Calculated properties

DD-PBE0 on HSE06 geometries run on HfO2 (space group Pca2_1), Y_Hf-Y_Hf pair, charge -1, spin 1/2, about C1 symmetry, nucleus: Hf with 7 O at 2.03 to 2.28 Å, 4.51 Å from the atom with the most spin (remark: this charge is never the stable one; the electron may be partly the host's own; the isotropic part lacks core polarization) finished: isotropic component of the ¹⁷⁷Hf hyperfine tensor = 2.37 MHz, ¹⁷⁷Hf anisotropic hyperfine parameter b (A∥ = a + 2b) = 2.25 MHz